{"formula": "monoclinic FeSiO3 (ferrous metasilicate)", "sg": "C2/c", "case": "(001) surface, thickness t = 5.0 Å", "xc": "r²SCAN+rVV10", "theoretical band gap [eV]": 0.51}
{"formula": "orthorhombic SrCuO2 (001) surface", "case": "thickness t = 8.0 Å", "xc": "PBEsol", "electron affinity [eV]": 3.45}
{"formula": "trigonal Sc2YN3 (10-10) surface", "sg": "P-3m1", "case": "thickness t = 11.3 Å", "xc": "PBEsol", "work function [eV]": 3.64}
{"formula": "orthorhombic Nb4W2Ta3Mo", "sg": "Amm2", "xc": "PET-OMat-S (machine-learned potential)", "shear modulus (Hill average) [GPa]": 46.25, "Young's modulus (Hill average) [GPa]": 128.9, "highest zone-centre vibration of the computed cell [cm⁻¹]": 236.0, "energy of mixing from Nb2WMo2 and Nb2WTa2 in the Fmm2 structure [meV/atom]": -24.56, "Poisson's ratio (Hill average)": 0.393, "longitudinal speed of sound in a polycrystal [km/s]": 4.486}
{"formula": "NiAs-type NiBi", "sg": "P63/mmc", "case": "(10-10) surface, 14.5 Å film", "xc": "PBE+rVV10L", "remark": "doubtful: it includes the strain energy of another functional's geometry", "surface energy [J/m²]": 0.91}
{"formula": "cubic ordered CuCl0.5Br0.5", "sg": "P213", "case": "neutral Va_Cu center (next to 1 Br, 3 Cl and 1 Cu), vs. pure elements, 32 atoms/cell", "xc": "LDA", "formation energy [eV]": -0.53}
{"formula": "monoclinic RhCo (100) surface", "sg": "C2/m", "case": "thickness t = 16.6 Å", "xc": "PBEsol", "mean distance to the nearest neighbour [Å]": 2.501, "distance between the film's outermost nuclei [Å]": 14.62, "shortest distance between two atoms [Å]": 2.423}
{"formula": "Sn2S2SeTe", "sg": "P3m1", "case": "under -0.75% of biaxial strain in the (0001) plane (on the ordered crystal's own axes)", "xc": "r²SCAN+rVV10", "density of states within about 0.4 eV of the Fermi level [states/eV per atom]": 0.232}
{"formula": "HfZrN2Cl2", "sg": "C2/m", "case": "sheet, 1 layer", "xc": "PBE+D3(BJ)", "ionization energy [eV]": 6.67}
{"formula": "monoclinic Pt3Pd2", "sg": "C2/m", "xc": "PET-OMAD-S (machine-learned potential)", "formation energy [eV per atom]": -0.04}
{"formula": "monoclinic ordered Ge0.25Si0.75", "sg": "C2", "xc": "PBEsol", "lattice constant a [Å]": 7.751, "lattice constant b [Å]": 6.713, "lattice constant c [Å]": 7.749}
{"formula": "GeSi2N4", "sg": "Imma", "case": "neutral Si vacancy (6-fold site), 28-atom cell", "xc": "PBE", "theoretical gap between filled and empty levels [eV]": 0.000}
{"formula": "Pt2GeSi", "sg": "Pmma", "case": "(100) surface, 4.9 Å film", "xc": "PBE", "theoretical band gap [eV]": 0.00}
{"formula": "cubic silver oxide (111) surface", "case": "thickness t = 5.4 Å", "xc": "PBE+D3(BJ)", "electron affinity [eV]": 4.57}
{"formula": "monoclinic ordered CdAl0.5Ga1.5S4", "sg": "C2", "xc": "SevenNet-0 (machine-learned potential)", "bulk modulus [GPa]": 35}
{"formula": "trigonal Ga4B2P5Sb", "sg": "P3m1", "xc": "PBEsol", "density of states within about 0.4 eV of the Fermi level [states/eV per atom]": 0.106}
{"formula": "SnGeSi2O8", "sg": "P-1", "xc": "PBEsol", "mean distance from Sn to its 6 nearest neighbours [Å]": 2.027}
{"formula": "monoclinic Sr4CuCoN4 (100) surface", "sg": "C2/m", "case": "thickness t = 12.4 Å", "xc": "MACE-MPA-0 (machine-learned potential)", "surface energy [J/m²]": 0.58}
{"formula": "monoclinic ordered Sn0.5Ge1.5SiN4", "sg": "Pm", "case": "neutral Sn_Si center (site 1 of 2), vs. pure elements, 28 atoms/cell", "xc": "PBEsol", "formation energy [eV]": 4.21}
{"formula": "Bi2Se2Te", "case": "neutral Te vacancy in a sheet, 35-atom cell", "xc": "PBE", "electron affinity [eV]": 4.68}
{"formula": "monoclinic ordered Hf0.5Ti0.5O2 (010) surface", "sg": "P21/m", "case": "thickness t = 5.5 Å", "xc": "PBEsol", "remark": "doubtful: it includes the strain energy of another functional's geometry", "surface energy [J/m²]": 1.10}
{"formula": "MgZn2S2Se", "sg": "P3m1", "case": "(11-20) surface, 3.9 Å film", "xc": "PBEsol+D3(BJ)", "electron affinity [eV]": 3.17}
{"formula": "monoclinic ordered Hf0.5ZrTi0.5S3O", "sg": "C2", "xc": "MACE-MPA-0+D3(BJ) (machine-learned potential)", "remark": "doubtful: the cell and its end members may not have kept one structure", "energy of mixing from HfZr2TiO8 and HfZr2TiS8 in the C222 structure [meV/atom]": 213.7}
{"formula": "Tl2CdGeTe4", "sg": "I-42m", "case": "(100) surface, 12.5 Å film", "xc": "r²SCAN", "ionization energy [eV]": 5.54}
{"formula": "SnPtSe4", "sg": "C2/m", "xc": "PBE", "density of states within about 0.2 eV of the Fermi level [states/eV per atom]": 0.119}
{"formula": "monoclinic ordered Sn0.5Si0.5O2 (100) surface", "sg": "P21", "case": "thickness t = 9.3 Å", "xc": "HSE06@PBE", "electron affinity [eV]": 5.24}
{"formula": "orthorhombic Mn3Co3Sn2", "sg": "Amm2", "xc": "MACE-MPA-0 (machine-learned potential)", "formation energy [eV per atom]": 0.05}
{"formula": "Ti4S2Se3Te3", "sg": "P3m1", "case": "As substituting for Te (site 3 of 3), 1 in 9", "xc": "LDA", "remark": "doubtful: it includes the strain energy of another functional's geometry", "substitution energy [eV]": 1.01}
{"formula": "rhombohedral Cd2TiSnO6", "sg": "R3", "case": "In_Cd center (site 1 of 2), on 1 of 8 sublattice sites", "xc": "r²SCAN", "lattice constant a [Å]": 5.407, "lattice constant c [Å]": 14.86, "mean distance from the doped site to its 6 nearest neighbours [Å]": 2.229, "change in volume per atom [%]": 0.088}
{"formula": "tetragonal RhPd (110) surface", "sg": "P4/mmm", "case": "thickness t = 11.5 Å", "xc": "revPBE", "work function [eV]": 4.91}
{"formula": "rhombohedral ordered InP0.6Sb0.4 (11-20) surface", "sg": "R3m", "case": "thickness t = 4.3 Å", "xc": "r²SCAN", "electron affinity [eV]": 3.60}
{"formula": "monoclinic TiSiO4 (titanium orthosilicate)", "sg": "P2/c", "xc": "PBEsol", "bulk modulus [GPa]": 206}